Simulation summary

Q: What does r²SCAN give for Ge2IrO6 (space group P-421m)?
A: The magnetic moment per atom is 0.00 μB per atom.

Task: estimate the r2SCAN+U result for orthorhombic CrMgCsF6 (space group Imma).
Answer: atomic volume 15.1 Å³ per atom

Q: What does r2SCAN+rVV10 give for rhombohedral IrAlMgNaO6 (space group R3)?
A: The shear elastic modulus is 96 GPa and the elastic modulus (E) is 246 GPa.

Q: What does r2SCAN+rVV10 give for Al2TiS4 (space group P4122)?
A: The mass density is 3.00 g cm⁻³, the formation energy with respect to competing phases is 65 meV atom⁻¹ and the crystal binding energy relative to isolated atoms is 4.85 eV atom⁻¹.